Calculated properties

We ran PBEsol on Pt3Rh (P-6m2, hexagonal) (fixed Pt3Au cell) and found that its DOS within ~0.2 eV of E_F is 1.881 states/eV per atom, its average Fermi velocity is 2.999 10⁵ m/s, its spin polarisation in the vicinity of the Fermi level is 1.60 %, its largest on-site spin moment is 0.322 μB, its isotropically averaged Drude plasma energy is 6.196 eV and its free-carrier plasma energy in the ab plane is 6.896 eV.
When InSnTe3 (P-31m, trigonal) is calculated with LDA, the DOS within ~0.2 eV of E_F is 0.109 states/eV per atom, the shear modulus (VRH average) is 10.96 GPa, the VRH-averaged elastic modulus E is 28.82 GPa, the elastic constant C11 is 69.81 GPa, the elastic constant C12 is 24.34 GPa and the elastic constant C13 is 11.67 GPa.
We ran mBEEF on rhombohedral LaFeO3 (R-3c) (at 7.5 GPa) and found that its DOS within ~0.2 eV of E_F is 0.282 states/eV per atom, its spin polarisation in the vicinity of the Fermi level is -26.77 % and its largest on-site spin moment is 3.943 μB. Experiment gives LaFeO3 (Pnma) at ambient pressure an ordered moment of 4.6 μB (for Fe).
We ran PBEsol on CoMnNi2 (R-3m, rhombohedral) and found that its DOS within ~0.2 eV of E_F is 1.386 states/eV per atom, its average Fermi velocity is 2.826 10⁵ m/s, its spin polarisation in the vicinity of the Fermi level is -26.27 %, its shear modulus (VRH average) is 125.8 GPa, its VRH-averaged elastic modulus E is 323.5 GPa and its elastic constant C11 is 452.9 GPa.
When Sn3Ge (Fm-3m) is calculated with r2SCAN (remark: doubtful: the k-mesh, or the interpolation on it, may be too coarse), the DOS within ~0.2 eV of E_F is 0.494 states/eV per atom and the average Fermi velocity is 13.18 10⁵ m/s.
When MoSi2 (molybdenum disilicide) (P4/mmm, tetragonal) is calculated with PBEsol, the DOS within ~0.2 eV of E_F is 0.637 states/eV per atom and the average Fermi velocity is 3.161 10⁵ m/s.
When Hf2Pt3 (I4/mmm, tetragonal) is calculated with r2SCAN, the DOS within ~0.2 eV of E_F is 0.415 states/eV per atom.
We ran LDA on ScSbS2 (C2/c) and found that its DOS within ~0.2 eV of E_F is 0.166 states/eV per atom.
When AgCu2Mg3 (P-3m1, trigonal) is calculated with LDA, the DOS within ~0.2 eV of E_F is 0.297 states/eV per atom.
We ran LDA on Au3Sc4Tl (R-3m, rhombohedral) (under 3 GPa) and found that its DOS within ~0.2 eV of E_F is 0.882 states/eV per atom.
We ran PBEsol on B2InLa2N2Ni (P-4m2, tetragonal) and found that its DOS within ~0.2 eV of E_F is 0.338 states/eV per atom.
We ran revTPSS on CoPSe (cobalt phosphoselenide) (Pmn21, orthorhombic) and found that its DOS within ~0.2 eV of E_F is 0.085 states/eV per atom.
When Ni2S (Cmcm, orthorhombic) (fixed Ni2Se cell) is calculated with optB86b-vdW, the DOS within ~0.2 eV of E_F is 1.020 states/eV per atom.
When CY3 (R-3c, rhombohedral) (fixed Y3O cell) is calculated with r2SCAN, the DOS within ~0.2 eV of E_F is 1.271 states/eV per atom.
When CHf4N (I-4m2, tetragonal) is calculated with r²SCAN+SOC, the DOS within ~0.2 eV of E_F is 0.362 states/eV per atom.
When Ru4Si3Zr (P4/mmm, tetragonal) is calculated with LDA, the DOS within ~0.2 eV of E_F is 0.223 states/eV per atom.
When Cu7Si (Fm-3m, cubic) (uniaxial [110] strain of +1%, laterally clamped) is calculated with PBEsol, the DOS within ~0.2 eV of E_F is 0.279 states/eV per atom, the strain energy is 0.961 meV atom⁻¹ and the uniaxial normal stress (compression negative) is 2.671 GPa.
We ran revTPSS on AgHfMgZn (F-43m, cubic) and found that its DOS within ~0.2 eV of E_F is 0.394 states/eV per atom and its average Fermi velocity is 6.483 10⁵ m/s.
We ran r2SCAN on HfNbCSn (P63mc) and found that its DOS within ~0.2 eV of E_F is 0.509 states/eV per atom.
When CNNb2Ta2 (P3m1, trigonal) (ε_biax = -2% in the (11-20) plane) is calculated with AM05, the DOS within ~0.2 eV of E_F is 0.358 states/eV per atom, the strain energy is 18.73 meV atom⁻¹ and the direction-averaged in-plane stress σ_ip (positive for tension) is -11.37 GPa.
We ran HSE06 on D022 vanadium trialuminide (uniaxial [100] strain of +1.6%, laterally clamped) and found that its DOS within ~0.2 eV of E_F is 0.147 states/eV per atom, its strain energy is 2.789 meV atom⁻¹ and its uniaxial normal stress (compression negative) is 3.827 GPa.
We ran HSE12s on Pt3SiY2 (R-3m, rhombohedral) (fixed Y2Rh3Si cell) and found that its DOS within ~0.2 eV of E_F is 0.344 states/eV per atom.
When AsCTiW (P63mc, hexagonal) is calculated with LDA, the DOS within ~0.2 eV of E_F is 0.429 states/eV per atom.
When TaRuIrAl (Pmmm) is calculated with HISS+SOC, the DOS within ~0.2 eV of E_F is 0.327 states/eV per atom and the average Fermi velocity is 6.192 10⁵ m/s.